rev-vdW-DF2 predicts that Ga substituting for Si (next to 2 C) in Si4C3Ge (Pmm2) (1 in 16) has a D(E) averaged from about 0.4 eV below to about 0.4 eV above E$_F$ of 0.073 states/eV per atom. PBEsol gives the (100) BaSrTiHfO$_6$ surface (#82) (8.5 Å film) a mean nearest-neighbour distance of 2.051 angstrom, a height difference between the highest and lowest nuclei in the film of 7.772 angstrom and a shortest interatomic distance of 1.757 angstrom.